According to TASK on r2SCAN+rVV10 geometries, a shorted capacitor of polar (Pca21) Hf0.5Zr0.5O2 (001) between O-ended IrO2(100) electrodes (8 cation planes thick, ordered alloy, rutile IrO2 strained to fit the film, abrupt single-domain model, polarization counted from cubic fluorite, with 1/2 O added and 1/2 H added for each outermost cation at its top interface, at the top electrode) (remark: the same calculation in r2SCAN+rVV10 missed its lab check; sensitive to spin; includes any change in the interface's bonding) has a ferroelectric modulation of the electron barrier height (polarisation away from minus towards the electrode) of 0.06 eV.